Simulation summary

According to PBEsol on HSE06 geometries, F on O's site next to Mg on Al's site in α-Al2O3 in R-3c (charge +1, spin 1/2, about C1 symmetry) (remark: HSE06, which gave the structure, may spread the hole too far) has a spin population summed over all Al atoms of -0.01 electrons, a spin population summed over all F atoms of 0.00 electrons, a spin population summed over all Mg atoms of 0.00 electrons and a spin population summed over all O atoms of 1.00 electrons.
At the DFT-HSE06 level, an O substitutional on N adjacent to a Ti substitutional on Al in 2H-AlN (spin-3/2 center with charge -1 and roughly C1 symmetry) shows a spin population summed over all Al atoms of 0.56 electrons, a spin population summed over all N atoms of 0.41 electrons, a spin population summed over all O atoms of 0.13 electrons and a spin population summed over all Ti atoms of 1.91 electrons.